{"compound": "hexagonal Sr3AsN", "space_group": "P6_3/mmc", "method": "a calculation of effective masses (r2SCAN on HSE06's structure, without spin-orbit coupling)", "smallest principal effective mass of holes [m_0]": 0.14, "highest hole effective mass in any crystal direction [m_0]": 0.73, "VB1–VB2 splitting at the VBM [eV]": 0.45, "smallest splitting between the lowest and next conduction bands near the conduction band minimum [eV]": 0.53, "minimum splitting between the top two valence bands near the VBM [eV]": 0.37, "larger of the average electron and hole effective masses in r2SCAN [m_0]": 0.30}